PuCuH2Cl8 (P-1, triclinic) was studied in r2SCAN+U+rVV10, where its magnetic moment equals 0.2 μ_B/atom.
Ga2AuRh4Mn (P4/mmm, tetragonal) was studied in r2SCAN, where its interband imaginary permittivity ε″ at 3 eV equals 14 and its interband imaginary permittivity ε″ at 5 eV equals 7.4.
Bi2In6Pt (P-62m, hexagonal) was studied in r2SCAN+rVV10, where its N(E_F) including spin-orbit coupling equals 0.38 per eV per atom.
UHg2Se2 (C2/m, monoclinic) was studied in r2SCAN+rVV10, where its worst-axis ρ_0λ equals 88.8 ×10⁻¹⁶ Ω m² and its degree of transport spin polarisation equals 25 %.